{"formula": "zinc-blende GaAs", "sg": "F-43m, no. 216", "case": "substitutional N on the As site (N_{As}), T_d configuration in charge state 0", "xc": "r²SCAN", "⟨d(N–Ga)⟩ (defect N, 4 neighbors, 64-site cell, 1 k-point) [Å]": 2.084, "net spin magnetic moment [Bohr magnetons]": 0}